H-terminated Si(100)-(2×1) (one H per dimer atom) vs. a-SiO$_{2}$ (4.1 OH/nm²), initial uptake of Si2Cl6 after the inhibitor (dimethylamino)trimethylsilane (100 Pa; a layer with a one-molecule gap in each cell wherever it stays), p$_{precursor}$ = 10 Pa / transition-state theory on rev-vdW-DF2//r²SCAN+rVV10 (no better than guessing on published processes) (remark: this method missed its lab check on sticking probabilities; first steps on ideal surfaces, not a film's selectivity; one patch of a glass that a learned potential made; the limits are for a further step that takes 1 s or no time; the slab has a lower form; this approach missed its lab check on selectivity) / log10 relative uptake rate (H-terminated Si vs. SiO$_{2}$, 250 °C, lower limit) -4.6 / upper limit on the base-10 logarithm of the ratio of precursor uptake rates on hydrogen-passivated silicon versus SiO$_{2}$ at 250 °C -1.5